[PBE0-D3(BJ) on r2SCAN+rVV10 geometries] a-GeSe, reaction Ge-Ge + HCl → Ge-Cl + H-Ge of one molecule with one Ge-Ge bond, for a typical Ge–Ge bond of 2.47 Å, with 2 Se and 2 Ge neighbors on the attacked atom and 2 Se and 2 Ge on the leaving atom, whose other bonds make angles of 91°, 102° and 151° with this bond (remark: barely checked against measurements; a learned potential made the glass; probably about 0.2 eV too low, to judge by coupled cluster on molecules; the highest of 2 saddles; a higher saddle may lie on the way): energy of the transition state with respect to the separated reactants (free molecule and glass) = 1.68 eV, barrier to reaction from the molecule's energetically most favourable state beside the bond = 2.08 eV
[r2SCAN+rVV10] a-HfAl2O5, reaction Hf-O + NH3 → Hf-NH2 + H-O of one molecule with one Hf-O bond, at one representative 2 Å Hf–O bond, attacked Hf coordinated by 7 O, leaving O by 1 Al and 2 Hf at 103° and 121° to that bond (remark: barely checked against measurements; a learned potential made the glass; other bonds change too; probably about 0.2 eV too low, to judge by coupled cluster on molecules; the search is unsure in glasses with a metal; the attacked bond doesn't fully break): energy of the transition state with respect to the separated reactants (free molecule and glass) = 2.40 eV, barrier to reaction from the molecule's energetically most favourable state beside the bond = 1.76 eV
[r2SCAN on r2SCAN+rVV10 geometries] amorphous hydrogenated silicon with 10 at.% hydrogen content (simulated as H12Si108), reaction Si-H + NH3 → Si-NH2 + H2 of one molecule with one Si-H bond, at a 1.5 Å bond chosen as representative, where the Si under attack has one H neighbor at 1.50 Å and three Si at 2.33, 2.35 and 2.48 Å, and the leaving H is bound to 1 Si (remark: barely checked against measurements; a learned potential made the glass; some cells of the glass have a lower form; probably about 0.2 eV too low, to judge by coupled cluster on molecules; the highest of 2 saddles): energy of the transition state with respect to the separated reactants (free molecule and glass) = 1.38 eV
[PBE0-D3(BJ) on r2SCAN+rVV10 geometries] a-La2Si2O7, reaction Si-O + HF → Si-F + H-O of one molecule with one Si-O bond, for cleavage of an individual 1.61 Å Si–O bond chosen for a low-lying transition state, target Si bearing 4 O, departing O shared by 1 Si and 2 La at 121° and 125° to that bond (remark: barely checked against measurements; a learned potential made the glass; other bonds change too; probably about 0.2 eV too low, to judge by coupled cluster on molecules; the search is unsure in glasses with a metal; the attacked bond doesn't fully break): energy of the transition state with respect to the separated reactants (free molecule and glass) = -0.45 eV
[r2SCAN+rVV10] a-La2O3, reaction La-O + H2O → La-OH + H-O of one molecule with one La-O bond, one reaction site selected for a low transition state, bond length 2.45 Å, 6 O on the attacked La, 4 La on the leaving O, angles to that bond at O of 91°, 102° and 152° (remark: barely checked against measurements; a learned potential made the glass; other bonds change too; probably about 0.2 eV too low, to judge by coupled cluster on molecules; the search is unsure in glasses with a metal; the attacked bond doesn't fully break): energy of the transition state with respect to the separated reactants (free molecule and glass) = -1.46 eV
[r2SCAN+rVV10] amorphous SiO_x (x = 1.75) in a supercell of composition Si40O70, reaction Si-O + HCl → Si-Cl + H-O of one molecule with one Si-O bond, at one 1.64 Å bond picked for a low product, with the attacked Si bonded to 3 O and 1 Si, and the leaving O to 2 Si at an angle of 139° to the bond (remark: barely checked against measurements; the glass is a bond-switching model; probably about 0.2 eV too low, to judge by coupled cluster on molecules): energy of the transition state with respect to the separated reactants (free molecule and glass) = 1.11 eV, barrier to reaction from the molecule's energetically most favourable state beside the bond = 0.49 eV
[HSE06-D3(BJ)//r2SCAN+rVV10] hydroxylated m-HfO2(-111) with 2.3 terminal and 2.3 bridging OH groups per nm², reaction Co(CO)3(NO) → Co(CO)2(NO)* + CO (neutral ligand's displacement), 1.31 nm² slab cell (remark: not checked against measurements; a higher saddle may lie on the way; its electronic state is in doubt): TS energy vs. separated reactants = 0.00 eV, barrier for the back reaction of the adsorbed products = 0.20 eV
[HSE06-D3(BJ)//r2SCAN+rVV10 with a CCSD(T) cluster correction] β-Si3N4(0001) with a mixed termination of 6.0 NH2 nm⁻² and 6.0 NH nm⁻², etch step (*N)2(*NH)Si(CF3) + HCl(g) → (*N)2(*NH)SiCl + CHF3(g) (HCl replacing CF3), periodic slab with a lateral area of 1.50 nm² (remark: r2SCAN+rVV10 missed its lab check on barriers; a higher saddle may lie on the way): ETS (relative to separated reactants) = 2.39 eV, transition-state energy relative to the adsorbed products = 4.03 eV